Simulation summary

Formula & Functional & Remark & Result \\
\hline
BaAl$_2$Te$_4$(100) on a strontium selenide (100) substrate & r2SCAN+rVV10 & - & ideal work of separation 0.25 J/m2; shortest interfacial contact distance 3.39 Å; interface dipole (ID) 0.44 eV \\
Cmcm YSi(010) on P-31c Ti3O(0001) & r2SCAN+rVV10 & - & ideal work of separation 2.42 J/m2; shortest interfacial contact distance 2.77 Å; CPD -2.22 eV \\
MgCu$_2$/In$_2$AsP(001) stack & DFT (r2SCAN) & - & interface energy E$_{int}$ 0.44 J/m2 \\
AuSn(0001)/aluminum antimonide (111)B interface & r2SCAN+rVV10 with HSE06 band edges & this method failed a lab check: a barrier's change between two metals on one substrate & n-type Schottky barrier height 0.81 eV; p-type Schottky barrier height 0.75 eV \\
Pd$_3$Ta electrode on a-SiO$_2$ & DFT (r2SCAN) & a learned potential made the glass & gate electrode EWF 4.375 eV; work function of the metal surface exposed by separating the interface 4.501 eV; rigid work of separation 0.491 J/m2 \\
P4/nmm NaMgAs(101) on R-3m RbLaSe2(10-11) & r2SCAN+rVV10 with HSE06 band edges & - & E$_v$(film) - E$_v$(substrate) 1.33 eV; E$_c$(film) - E$_c$(substrate) 0.22 eV \\
amorphous Al0.9Ta0.1O1.16N0.29 on monolayer WS2 & dielectric-dependent PBE0 & a learned potential made the glass; this method failed its lab check & theoretical dielectric film band gap (E$_g$) 5.852 eV \\
Ti on CdSe(0001) & r2SCAN with HSE06 band edges & this method failed a lab check: a barrier's change between two contacts on one III–V crystal; this method failed a lab check: a barrier's change between two nitrides or other such compounds on Si or Ge & n-type Schottky barrier height -0.52 eV; p-type Schottky barrier height 1.93 eV \\